Simulation summary

formula & case & functional & remark & tail-group tilt (from surface normal) [deg] \\
\hline
adsorbate-free α-Al$_{2}$O$_{3}$(0001) & ordered monolayer of the alcohol C18H38O (R-OH → RO* + H*, R = octadecyl, H* on a surface anion), molecular coverage 5.11 nm⁻², 1 per periodic cell & rev-vdW-DF2 & this kind of calculation missed its lab check; such tilts were far too large & 30 \\
clean Co(0001) single-crystal surface & ordered monolayer of the phosphonic acid C12H27O3P (R-PO(OH)2 → RPO3H* + ½ H2, R = dodecyl), molecular coverage 4.76 nm⁻², 1 per periodic cell & rev-vdW-DF2 & this kind of calculation missed its lab check; such tilts were far too large & 38 \\
clean Cu(111) single-crystal surface & ordered monolayer of the carboxylic acid C13H10O2 (R-COOH → RCOO* + ½ H2, R = biphenyl-4-yl), molecular coverage 3.64 nm⁻², 1 per periodic cell & rev-vdW-DF2 & this kind of calculation missed its lab check; such tilts were far too large & 36 \\
bare monoclinic HfO$_{2}$($\bar{1}$11) substrate & ordered monolayer of the thiol C4H10S (R-SH → RS* + H*, R = butyl, H* on a surface anion), molecular coverage 2.29 nm⁻², 1 per periodic cell & rev-vdW-DF2 & this kind of calculation missed its lab check; such tilts were far too large & 76 \\